Task: estimate the r2SCAN+rVV10 result for the reaction Ti(NMe2)4 → Ti(NMe2)3* + NMe2* (dissociative adsorption) on bare AlN(10-10) (0.93 nm² cell).
Answer: product-state bond length of the newly formed Ti–N bond 2.05 Å and product-state bond length of the newly formed N–Al bond 1.89 Å